Calculated properties

SCAN0 predicts that IrSr₃C₃P₂N (#6) has a calculated smallest direct gap of 1.582 eV.
HISS gives FeCaCl₅ (#15) (remark: not the ground state) a largest spin moment on one atom of 4.247 μB.